| Crystal | Symmetry | Case | Theory | Result |
|---|---|---|---|---|
| orthorhombic RuCo₂Si₆ | Immm | pressurized to 10 GPa | GGA-PBEsol | longest Ru bond length in the first coordination shell 2.398 Å; relative volume variation -4.602 % |
| hexagonal MgZn₂O₃ | P6₃mc | +0.8% [11̄00] uniaxial strain | GGA-PBEsol | average Poisson strain -0.293 % |